- Li<sub>4</sub>Re<sub>4</sub>O<sub>7</sub>SF<sub>16</sub> [Pm], gap: HSE06, wavelength: 589, thickness: 500: r²SCAN with independent particles and HSE06's gap, at long wavelengths long-wave refractive index by independent particles 1.89, long-wave birefringence by independent particles 0.162
- CuAlSiTe4 [I-4], gap: HSE06, wavelength: 589, thickness: 500: r²SCAN+rVV10 with independent particles and HSE06's gap, at long wavelengths long-wave refractive index by independent particles 3.03, long-wave birefringence by independent particles 0.146
- Ba<sub>5</sub>Nb<sub>2</sub>O<sub>10</sub> [C2], gap: HSE06, wavelength: 589, thickness: 500: r²SCAN with independent particles and HSE06's gap, at long wavelengths long-wave refractive index by independent particles 2.06, long-wave birefringence by independent particles 0.008
- CsSrH<sub>3</sub> [Pm-3m], gap: HSE06, wavelength: 589, thickness: 500: r²SCAN+rVV10 with independent particles and HSE06's gap, at long wavelengths long-wave refractive index by independent particles 1.72, long-wave birefringence by independent particles 0.000
- Sr<sub>2</sub>AlNbO<sub>6</sub> [Fm-3m], gap: HSE06, wavelength: 589, thickness: 500: r²SCAN with independent particles and HSE06's gap, at long wavelengths long-wave refractive index by independent particles 2.04, long-wave birefringence by independent particles 0.000
- tetragonal LiYF<sub>4</sub>, gap: HSE06, wavelength: 589, thickness: 500: r²SCAN with independent particles and HSE06's gap, at long wavelengths long-wave refractive index by independent particles 1.48, long-wave birefringence by independent particles 0.013 [expt.: refractive index = 1.448 (at 1053 nm)]
- OsSi<sub>4</sub>P<sub>4</sub> [P1], gap: HSE06, wavelength: 589, thickness: 500: r²SCAN+rVV10 with independent particles and HSE06's gap, at long wavelengths long-wave refractive index by independent particles 3.48, long-wave birefringence by independent particles 0.092
- BeSiAs2 [Pmc21], gap: HSE06, wavelength: 589, thickness: 500: r²SCAN with independent particles and HSE06's gap, at long wavelengths long-wave refractive index by independent particles 3.05, long-wave birefringence by independent particles 0.083